First-principles data

[HSE] a Ge vacancy near the interface of SiO2 on relaxed Si0.25Ge0.75(001), 6.1 Å into the Si0.25Ge0.75 from interface 2, at a site bonded to 3 Ge + 1 Si (remark: one site in one model): total spin moment in charge state -2 = 2 Bohr magnetons, minimum cross-vacancy Si-Ge distance, q = -2 = 3.25 Å, Hirshfeld spin moment of the Ge atom carrying the most spin, charge state -2 = 0.32 Bohr magnetons
[HSE] near-interface Si2O≡Si• center with added H in HfSiO₄/Si(001), 0.6 Å from the bottom HfSiO₄/Si(001) interface (interface 2), on the Si side (remark: one site in one model): total spin moment in charge state 0 = 0.00 Bohr magnetons
[HSE] regular Si-Si bond with 2 added Cl in the interfacial region of nitrided SiO₂ on Si(001), depth in Si = 1.2 Å, relative to interface 1 (remark: one site in one model; the defect moves or rebonds away from this site): total spin moment in charge state +2 = 0.00 Bohr magnetons
[HSE] Al vacancy close to the SiO₂/Al₀.₂₅Ga₀.₇₅N interface for the two polar orientations of Al₀.₂₅Ga₀.₇₅N, d = 5.9 Å from interface 1 on the Al₀.₂₅Ga₀.₇₅N side, metal-polar Al₀.₂₅Ga₀.₇₅N (0001) contacting SiO₂, 4×N coordination (remark: one site in one model): total spin moment in charge state -1 = 2 Bohr magnetons, minimum N–N distance across the vacancy (q = -1) = 3.49 Å, Hirshfeld spin moment of the N atom carrying the most spin, charge state -1 = 0.75 Bohr magnetons
[HSE] near-interface V_Si at SiO₂/4H-SiC(11̄00), in 4H-SiC at 1.0 Å from interface 1, a (3C, 1O)-coordinated site (remark: one site in one model; its rebonding leaves an atom further out short of a bond): total spin moment in charge state -2 = 0.00 Bohr magnetons, minimum C–C distance across the vacancy (q = -2) = 1.58 Å